{"compound": "BiPbTe4", "space_group": "P2/m", "method": "r2SCAN+rVV10, for the best-conducting or the mean polarisation", "remark": "above a zero of ε1 at 5.65 eV that is too damped to count", "energy of the lowest-lying plasmon mode for the most conducting or the mean polarization [eV]": 15.72}
{"compound": "ThY2SbO4", "space_group": "P4/mmm", "method": "r2SCAN+rVV10, for the best-conducting or the mean polarisation", "energy of the lowest-lying plasmon mode for the most conducting or the mean polarization [eV]": 2.00}
{"compound": "InTlSr", "space_group": "P6_3mc", "method": "r2SCAN, for the best-conducting or the mean polarisation", "energy of the lowest-lying plasmon mode for the most conducting or the mean polarization [eV]": 10.14}
{"compound": "BaPtGa3", "space_group": "I4mm", "method": "r2SCAN+rVV10, for the best-conducting or the mean polarisation", "energy of the lowest-lying plasmon mode for the most conducting or the mean polarization [eV]": 12.01}
{"compound": "InPdSr", "space_group": "Pnma", "method": "r2SCAN, for the best-conducting or the mean polarisation", "energy of the lowest-lying plasmon mode for the most conducting or the mean polarization [eV]": 11.10}
{"compound": "BaSb3", "space_group": "C2/m", "method": "r2SCAN+rVV10, for the best-conducting or the mean polarisation", "remark": "above a zero of ε1 at 0.47 eV that is too damped to count", "energy of the lowest-lying plasmon mode for the most conducting or the mean polarization [eV]": 12.28}
{"compound": "Cd3PtBa4", "space_group": "Im-3m", "method": "r2SCAN+rVV10, for the best-conducting or the mean polarisation", "energy of the lowest-lying plasmon mode for the most conducting or the mean polarization [eV]": 8.11}
{"compound": "PdNb2", "space_group": "Fmmm", "system": "wavelength: 633, thickness: 10", "method": "PBEsol, for the best-conducting or the mean polarisation", "energy of the lowest-lying plasmon mode for the most conducting or the mean polarization [eV]": 12.26}
{"compound": "In2Ba", "space_group": "Imma", "method": "r2SCAN, for the best-conducting or the mean polarisation", "energy of the lowest-lying plasmon mode for the most conducting or the mean polarization [eV]": 10.32}
{"compound": "GaPtSi", "space_group": "Pnma", "system": "wavelength: 633, thickness: 10", "method": "PBE, for the best-conducting or the mean polarisation", "energy of the lowest-lying plasmon mode for the most conducting or the mean polarization [eV]": 17.85}
{"compound": "NiYSi", "space_group": "I4_1md", "system": "wavelength: 633, thickness: 10", "method": "PBEsol, for the best-conducting or the mean polarisation", "remark": "above a zero of ε1 at 2.85 eV that is too damped to count", "energy of the lowest-lying plasmon mode for the most conducting or the mean polarization [eV]": 14.93}
{"compound": "SrIn3", "space_group": "P63/mmc", "method": "r2SCAN, for the best-conducting or the mean polarisation", "energy of the lowest-lying plasmon mode for the most conducting or the mean polarization [eV]": 10.89}